NdHfSbO$_{6}$(2$\bar{1}$$\bar{1}$2) surface [P312]
functional: r²SCAN
surface energy: 1.19 J/m²

Ca$_{3}$MoO$_{6}$ [R$\bar{3}$]
functional: r²SCAN
density: 3.76 g/cm³
energy above competing phases: -4 meV/atom
cohesive energy: 5.83 eV/atom

Cu2SiSe3 [Cc], temperature: 300
functional: PBEsol
lattice thermal conductivity along c at 300 K by the Boltzmann equation in PBEsol: 4.42 W/(m K)

tetragonal double perovskite Sr2CdWO6 [I4/m], start: r²SCAN, carriers: electrons
functional: G0W0 from r2SCAN
electron mass by G0W0, in the lightest direction: 1.90 mₑ
electron mass by G0W0, in the heaviest direction: 2.40 mₑ
assured density-of-states mass of the electrons by G0W0: 3.02 mₑ
complexity factor of the electrons by G0W0: 1.7
assured complexity factor of the electrons by G0W0: 1.6